DFT results

Q: What does LDA on r²SCAN+rVV10 geometries give for an unsupported (-101) nanosheet comprising 3 cationic layers of m-HfO2 (P21/c) (clean surface) (remark: not checked against measurements; the film left that phase as it relaxed, and what it became depends on the search)?
A: The slab energy in excess of the bulk crystal divided by the total area of both surfaces is 1.514 J/m^2, the energy with respect to the bulk monoclinic (P21/c) phase is 1092.5 meV per cation and the vacuum-level difference ΔE_vac between the two sides (absolute value) is 0.00 eV.